First-principles data

[HSE] tetragonal Ru-Co-Pt-Al compound Ru2CoPt4Al (space group P4/mmm) (remark: not the ground state; doubtful; without LO-TO splitting): maximum zone-center phonon frequency (no LO-TO splitting) = 264 cm⁻¹
[GGA-PBEsol] monoclinic Ni-Ag-Cu-Sn compound NiAg2CuSn4 (space group C2/m) (remark: without LO-TO splitting): maximum zone-center phonon frequency (no LO-TO splitting) = 213 cm⁻¹
[HSE] SrNi2In2 (space group C2/m) (remark: without LO-TO splitting): maximum zone-center phonon frequency (no LO-TO splitting) = 213 cm⁻¹
[PET-OMat-S (machine-learned potential)] trigonal Ru5Pt2Si2Ge2 (space group P3m1) (remark: without LO-TO splitting): maximum zone-center phonon frequency (no LO-TO splitting) = 335 cm⁻¹
[GGA-PBEsol] trigonal lutetium titanium tin nitride (Lu3TiSn2N2) (space group P3m1) (remark: without LO-TO splitting): maximum zone-center phonon frequency (no LO-TO splitting) = 473 cm⁻¹
[GGA-PBEsol] Sc2LiGa2 (space group P4/mbm) (remark: without LO-TO splitting): maximum zone-center phonon frequency (no LO-TO splitting) = 406 cm⁻¹
[MACE-MPA-0 (machine-learned potential)] Ti2NiAs (space group P21/m) (remark: without LO-TO splitting): maximum zone-center phonon frequency (no LO-TO splitting) = 228 cm⁻¹
[PET-MAD-S 1.6 (machine-learned potential)] orthorhombic tantalum osmium phosphide (TaOsP) (space group Pnma) (remark: without LO-TO splitting): maximum zone-center phonon frequency (no LO-TO splitting) = 416 cm⁻¹
[PET-OMAD-S (machine-learned potential)] InBN2 (space group R3m) (remark: without LO-TO splitting): maximum zone-center phonon frequency (no LO-TO splitting) = 1148 cm⁻¹
[GGA-PBEsol] NbMnFeGa (space group P-43m) (remark: without LO-TO splitting): maximum zone-center phonon frequency (no LO-TO splitting) = 283 cm⁻¹
[SevenNet-l3i5 (machine-learned potential)] tetragonal neodymium iridium antimonide (NdIrSb) (space group I4_1md) (remark: without LO-TO splitting): maximum zone-center phonon frequency (no LO-TO splitting) = 217 cm⁻¹
[GGA-PBEsol] tetragonal Mg-Zr-Pt compound MgZr2Pt9 (space group P4/mmm) (remark: without LO-TO splitting): maximum zone-center phonon frequency (no LO-TO splitting) = 289 cm⁻¹